Compound; Symmetry; Case; Method; Remark; Result
amorphous HfO2 with 6.7 OH per nm²; -; band of the O-H stretch of hydrogen-bonded OH bonded to two Hf (one mode per cell) at the reacting site after the step O-H* + SiMe3(NMe2) → O-SiMe3* + HNMe2, 1.2 nm² cell; PBEsol; "such values missed their lab check in r2SCAN+rVV10; one small patch, and a learned potential made the glass; the product may have lower forms"; harmonic wavenumber 3230 cm-1
amorphous InGaZnO4 with 6.9 OH/nm²; -; band of the Zr-Cl stretch of Cl bonded to Zr (one mode per cell) at the reacting site after the step O-ZrCl3* + H2O → O-ZrCl2(OH)* + HCl (earlier: ZrCl4 binds at O-H and loses Cl as HCl), 1.2 nm² surface cell; PBEsol; "such values missed their lab check in r2SCAN+rVV10; one small patch, and a learned potential made the glass; other bonds also changed, which the equation doesn't show; the product may have lower forms"; harmonic wavenumber 396 cm-1
p(2×2) buckled-dimer reconstruction of clean Si(100); -; "band of the Hf-N stretch of N bonded to two C and Hf (mixed with the rock of CH3 bonded to N; symmetric N-C stretch of CH3 bonded to N; the higher in wavenumber of 2 such; one mode per cell) at the reacting site after the step HfCp(NMe2)3 → Hf(C5H5)(NMe2)2* + NMe2*, 1.2 nm² surface cell"; PBEsol; the product may have lower forms; harmonic wavenumber 523 cm-1
β-Si3N4(0001) with 6.0 NH2 and 6.0 NH per nm²; -; band of the symmetric C-H stretch of CH3 bonded to C (2 modes per cell) at the reacting site after the step Ru(dmbd)(CO)3 → Ru(dmbd)(CO)2* + CO (dmbd = 2,3-dimethylbutadiene), 1.5 nm² cell; rev-vdW-DF2; "such values missed their lab check in r2SCAN+rVV10; the product may have lower forms"; harmonic wavenumber (intensity-weighted mean) 2924 cm-1
α-cristobalite SiO2(101) surface with 4.9 single silanol groups per nm²; -; "band of the antisymmetric Ta-O stretch of OH bonded to Ta (mixed with the bend of OH bonded to Ta; one mode per cell) at the reacting site before the step Ta-O-H* + HfCl4 → Ta-O-HfCl3* + HCl (earlier: TaCl5 binds at O-H and loses Cl as HCl, then H2O replaces the grafted group's Cl with OH, releasing HCl (four times)), 1.6 nm² surface cell"; rev-vdW-DF2; such values missed their lab check in r2SCAN+rVV10; harmonic wavenumber 525 cm-1
CuAu-I ordered InGaAs2; P-4m2; interstitial H next to interstitial H, In and Ga in alternate (001) planes (the real alloy is mostly random), charge 0, Cs symmetry, local vibrational mode: the 3rd highest of 4, mainly a rattling of the whole H2 molecule; HSE06 at r2SCAN's lattice; -; harmonic wavenumber (64-site cell, one k-point) 652 cm-1
GaN (gallium nitride); -; B_Ga–N_i complex, charge 0, Cs symmetry, local vibrational mode: the highest of 10, an asymmetric N-N-B stretch; PBEsol at r2SCAN's lattice; -; harmonic wavenumber 1292 cm-1
hydroxylated m-ZrO2(001) surface at a bridging OH coverage of 7.5 nm⁻²; -; "band of the bend of OH bonded to two Zr (the highest in wavenumber of 4 such; 4 modes per cell), 1.1 nm² surface cell"; rev-vdW-DF2; such values missed their lab check in r2SCAN+rVV10; harmonic wavenumber (intensity-weighted mean) 1028 cm-1
InP (indium phosphide); -; Si_In–V_P complex, charge 0, Cs symmetry, local vibrational mode: the highest of 6; r2SCAN; -; "harmonic wavenumber 376 cm-1; harmonic wavenumber (64-site cell, one k-point) 372 cm-1; harmonic wavenumber (³⁰Si in place of ²⁸Si at the defect's Si) 371 cm-1"
AlN(10-10) with OH and H coadsorbed one per site on all first-layer Al and N atoms respectively; -; "band of the bend of OH bonded to Al and Hf (the higher in wavenumber of 2 such; one mode per cell) at the reacting site after the step O-H* + Hf(NMe2)4 → O-Hf(NMe2)3* + HNMe2, 0.9 nm² surface cell"; rev-vdW-DF2; the product may have lower forms; harmonic wavenumber 1033 cm-1
uncovered (111) face of rhodium; -; band of the O-C stretch of CH3 bonded to O (one mode per cell) at the reacting site before the step OMe* + H* → MeOH (earlier: MeOH dissociates at a bond to H), 1.0 nm² surface cell; r2SCAN+rVV10; such values missed their lab check in r2SCAN+rVV10; "harmonic wavenumber 1014 cm-1; harmonic wavenumber with D in place of H 998 cm-1"
molybdenite (molybdenum disulfide); P63/mmc; Se_S–H_i complex, 2H polytype, at the measured lattice, charge +1, C3v symmetry, local vibrational mode: the 2nd highest of 2, a bend or wag of H across its bond to S, 2-fold degenerate; PBEsol; -; harmonic wavenumber 514 cm-1